Computed values

[DFT (r2SCAN)] orthorhombic Al5TaTi6 in Cmmm, orthorhombic: calculated electronic band gap = 0.00 eV
[DFT (r2SCAN)] Sc2CSb in R-3m: calculated electronic band gap = 0.00 eV